{"formula": "orthorhombic Pd3Mg", "sg": "Imm2", "xc": "r2SCAN", "magnetic moment [μB/atom]": 0.00}
{"formula": "BaSn2O5", "sg": "Pnma", "xc": "HSE06", "magnetic moment [μB/atom]": 0.00}
{"formula": "tetragonal Mg5SeS4", "sg": "I4/mmm", "xc": "HSE06", "magnetic moment [μB/atom]": 0.00}
{"formula": "triclinic PdAg24P7Te32", "sg": "P1", "xc": "r2SCAN+rVV10", "magnetic moment [μB/atom]": 0.00}
{"formula": "tetragonal HgAu5Sr", "sg": "I-4m2", "xc": "r2SCAN", "magnetic moment [μB/atom]": 0.00}
{"formula": "monoclinic Ni4Hf3As4", "sg": "Pm", "xc": "r2SCAN", "magnetic moment [μB/atom]": 0.00}
{"formula": "monoclinic Nb12Bi3BO36", "sg": "Cm", "xc": "r2SCANh", "magnetic moment [μB/atom]": 0.00}
{"formula": "rhombohedral VAlO3", "sg": "R-3", "xc": "r2SCAN+rVV10", "remark": "the magnetic order is undecided", "magnetic moment [μB/atom]": 0.00}